Computed values

Within rMS-RPBEl, a neutral Al$_{Cu}$ center (next to 6 Al and 4 Cu) in ZrCu$_{5}$Al$_{7}$ [C2] (periodic cell with 26 atoms) is found to have a density of states within about 0.4 eV of the Fermi level of 0.274 states/eV per atom.
Within WC, Au3Cu2In [Cmmm] is found to have a density of states within about 0.4 eV of the Fermi level of 0.289 states/eV per atom.
Within GGA-PBEsol, Li2GeZrSe4 [P2/m] is found to have a density of states within about 0.4 eV of the Fermi level of 0.116 states/eV per atom, a shear modulus (Hill average) of 31.11 GPa, a Young's modulus (Hill average) of 76.49 GPa and a Poisson's ratio (Hill average) of 0.229.
Within r²SCAN, a neutral v$_{Te}$ center in MoCu$_{3}$Te$_{4}$ [P$\bar{4}$3m] (periodic cell with 32 atoms) is found to have a density of states within about 0.4 eV of the Fermi level of 0.593 states/eV per atom.